Computed values

Hg3Cd5S7Se (space group P3m1, trigonal) by DFT-r2SCAN → electron effective mass m* 0.08 m_e
RbKBrI (space group P4/mmm, tetragonal) by DFT (LDA) (remark: doubtful: it includes the strain energy of another functional's geometry) → enthalpy of formation -1.85 eV atom⁻¹
FeCu3 (space group I4/mmm, tetragonal), same cell size and shape as FeIr3 by DFT-PBEsol → bulk modulus 69 GPa
BaCdH4F8 (space group F222, orthorhombic), same cell size and shape as SrCdH4F8 by DFT-PBEsol (remark: doubtful) → hole eff. mass (directional harmonic avg.) 3.518 m_e
Co2Pd3Fe (space group Pmm2) by EAM (force field) → G_VRH 55.94 GPa, VRH-averaged elastic modulus E 152.6 GPa, VRH Poisson's ratio 0.364, aggregate compressional wave velocity VP 5.036 km/s, speed of sound (shear waves, polycrystal) 2.327 km/s, elastic-constant Debye temperature TD 330.2 K
InScSe2 (space group P4/mmm) by DFT-PBEsol → density of states N(E) averaged over approximately EF ± 0.2 eV 0.671 states/eV per atom, average Fermi velocity 5.099 10⁵ m/s, G_VRH 21.60 GPa, VRH-averaged elastic modulus E 58.25 GPa, elastic constant C11 95.52 GPa, elastic constant C12 64.40 GPa
W2MoSe6 (space group P-6m2, hexagonal), (0001) in-plane biaxial strain of +0.75% by GW (G0W0@HSE06) → calculated band-gap energy 1.55 eV
PbSi5Ge6 (space group P3m1, trigonal) by DFT-r2SCAN → enthalpy of formation 0.12 eV atom⁻¹